Formula & Symmetry & System & Method & Remark & Result \\
\hline
bare α-Al2O3(0001) & - & C atom (in C5H7O2; bonded to 3 H and C; one of 2 alike) of reacted acetylacetone (enol) (split into C5H7O2 (on Al) and H (on O)), coverage 0.73 per nm² & r²SCAN ΔSCF on r²SCAN+rVV10 geometries & not checked against measurements; other products may be lower & C 1s BE shift from Hacac vapor (reference atom: C bonded to 3 H and C, heavy-neighbor distance 1.50 Å) -0.52 eV; initial-state part of the C 1s shift (relative to C bonded to 3 H and C in gaseous Hacac, 1.50 Å from its heavy neighbour) 0.40 eV; final-state (screening) part of the C 1s shift (relative to C bonded to 3 H and C in gaseous Hacac, 1.50 Å from its heavy neighbour) -0.92 eV \\
β-Si$_3$N$_4$ & P6$_3$/m, no. 176 & $\mathrm{As_{N}}$, charge +1, spin 1/2, on the N site with 3 Si at a mean 1.73 Å, about C3h symmetry, nucleus: Si with 4 N at 1.73 to 1.77 Å, 3.38 Å from the atom with the most spin, mean of 6 alike & r²SCAN on HSE06 geometries & this charge is never the stable one & Voronoi spin population of the atom 0.001 electrons \\
adsorbed layer of C$_6$H$_6$ on Si-terminated Mo$_5$Si$_3$(110) & - & 1.68 nm² surface supercell & RPBE//rev-vdW-DF2 & not checked against measurements & average chemisorption or physisorption energy per adsorbate at 0.6 per nm², negative if bound 0.24 eV; average chemisorption or physisorption energy per adsorbate at 1.2 per nm², negative if bound 0.24 eV; average chemisorption or physisorption energy per adsorbate at 1.8 per nm², negative if bound 0.26 eV; average chemisorption or physisorption energy per adsorbate at 2.4 per nm², negative if bound 0.27 eV; average chemisorption or physisorption energy per adsorbate at 3.0 per nm², negative if bound 0.50 eV; average chemisorption or physisorption energy per adsorbate at 3.6 per nm², negative if bound 0.33 eV \\
[In(H$_3$SiO$_4$)(H$_2$O)$_5$]2+ = [In(H$_3$SiO$_4$)(OH)(H$_2$O)$_4$]+ + H+ (aqueous) & - & ligand, in any protonation state: silicate & DLPNO-CCSD(T)/CBS//B3LYP-D4 plus ωB97M-V/SMD solvation with no outer waters and a literature proton hydration energy & the same calculation in ωB97M-V/SMD missed its lab check; the method's mean absolute error on like measurements is 4.4 log units & pKa value at 25 °C 1.6 \\
the gas-phase dissociative electron attachment e⁻ + Si(SiMe3)F3 → Si(SiMe3)F2⁻ + F & - & - & PBE0-D3(BJ)//ωB97X-D3(BJ) & not checked against measurements & 0 K thermochemical threshold energy 5.16 eV \\
monoclinic HfO$_2$ & - & $\mathrm{F_{O}}$–$\mathrm{V_{O}}$ center, charge 0, spin 1/2, on the O site with 4 Hf at a mean 2.20 Å and the O site with 3 Hf at a mean 2.08 Å, about C1 symmetry, nucleus: Hf with 6 O at 2.03 to 2.28 Å, 3.28 Å from the atom with the most spin & PBEsol on HSE06 geometries & - & Voronoi spin population of the atom 0.081 electrons \\
adsorbed CH$_3$CH$_2$CH$_3$ on Mo(321) & - & - & RPBE//rev-vdW-DF2 & the same calculation in rev-vdW-DF2 missed its lab check & adsorption energy, with more negative values meaning stronger binding 0.21 eV; ΔE$_f$ [CH$_4$(g)/H$_2$(g) reference] 1.81 eV \\
non-crystalline Nb$_2$O$_5$ & - & reaction Nb-O + H2O → Nb-OH + H-O of one molecule with one Nb-O bond, arithmetic mean across 3 typical bonds & r²SCAN on r²SCAN+rVV10 geometries & barely checked against measurements; a learned potential made the glass; probably about 0.2 eV too low, to judge by coupled cluster on molecules; the search is unsure in glasses with a metal; at some sites the attacked bond doesn't fully break & energy of the transition state with respect to the separated reactants (free molecule and glass) 0.75 eV \\
ion-pair production in the gas phase (e + RuO$_4$ → RuO$_3$⁺ + O⁻ + e) & - & - & PBE0-D3(BJ)//ωB97X-D3(BJ) & not checked against measurements; the double hybrid and the other functionals disagree & 0 K thermochemical threshold energy 13.26 eV \\
bare W(110) & - & surface W atom (bonded to 10 W, and to F of the adsorbate; level with the adsorbate-free surface's top heavy atom; one of 4 alike) beside reacted XeF2 (split into Xe (on W) and 2 × F (on W)), coverage 0.88 per nm² & r²SCAN on r²SCAN+rVV10 geometries & other products may be lower & Bader effective charge of tungsten in the ground state 0.23 e; W Bader charge (core-hole state, incl. hole charge) -0.30 e \\
magnesium substituted on the hafnium site at the 180° domain wall on (010) in ferroelectric Pca2_1 HfO$_2$ & - & Pbca-type wall (tetragonal X$_2$⁻ mode changes sign, polar layers in register), net charge -2, defect at fractional position (0, 0, 0) of the nonpolar parent, wall area 53 Å² per defect, wall migration by the shift-across path (O crosses the cation plane) & r²SCAN+rVV10 & not checked against measurements & DW migration barrier, defect-free, same wall area 0.826 eV \\
one Rh adatom on pseudomorphic 2 ML Rh/Ru(0001) & - & - & PBEsol & not checked against measurements; functionals disagree on its spin; the added element's arrangement is assumed & surface migration energy by the hopping mechanism, easiest direction 0.301 eV \\
brookite TiO$_2$ & - & - & RPBE//rev-vdW-DF2 & not checked against measurements & enthalpy of formation at 298 K from solid Ti and O$_2$ gas at 1 bar (harmonic approximation) -2.833 eV per atom \\
isolated neutral Hg–Hg diatomic system & - & spin treatment: unrestricted, state: lowest found & scalar-relativistic r²SCAN & - & expectation value of the S² operator with the atoms 0.45 Å apart 2.01; expectation value of the S² operator with the atoms 0.5 Å apart 1.00; expectation value of the S² operator with the atoms 0.6 Å apart 2.01; expectation value of the S² operator with the atoms 0.7 Å apart 2.01; expectation value of the S² operator with the atoms 0.8 Å apart 2.01; expectation value of the S² operator with the atoms 0.9 Å apart 2.01 \\
non-crystalline InGaZnO$_4$ formed by cooling at 3 kelvin per picosecond & - & O atom (bonded to 2 In and 1 Ga; 3.44 Å from the defect) at an O vacancy holding one H (charge -1; as H on metal; the missing O was bonded to 3 Ga; nearest metals Ga at 1.9 Å, Ga at 2.4 Å, Ga at 2.5 Å, Ga at 2.7 Å and Zn at 3.4 Å) & r2SCAN & not checked against measurements; a learned potential made the glass; it may ionize in a larger cell; metals trap two of the electrons, and in HSE06 such forms are almost never as stable as charge +1; without the cell's charged background, about 0.2 eV higher per unit of positive charge; with the core hole its sign may differ & initial-state contribution to the O 1s binding energy shift from the average over O atoms in the defect-free film -0.72 eV; O 1s BE shift (initial state only, same atom, defective minus pristine) 0.14 eV \\
1T-HfS$_2$ & P-3m1, no. 164 & $\mathrm{Si_{Hf}}$, best-case growth conditions for incorporation, μ_Si = 0 eV and μ_Hf = -3.16 eV with the elemental standard states as zero & r²SCAN+rVV10 with HSE06 band edges & not checked against measurements & formation energy at the VBM for charge state +2 1.05 eV; formation energy at the VBM for charge state 0 1.22 eV; formation energy at the VBM for charge state -1 2.78 eV; formation energy at the VBM for charge state -2 4.51 eV; defect formation enthalpy with the Fermi energy at midgap 1.22 eV \\